Simulation summary

| compound | space group | theory | remark | result |
|---|---|---|---|---|
| Th2SiC | R-3m, rhombohedral | r²SCAN+rVV10 | - | cell volume per atom 23.0 Å3/atom |
| Cd2Al4Cr3Te12 | C2/m | r²SCAN+rVV10 | the magnetic order is undecided | maximum local magnetic moment 3.44 μB; lowest energy among non-FM spin configurations, referenced to FM 1 meV per magnetic atom |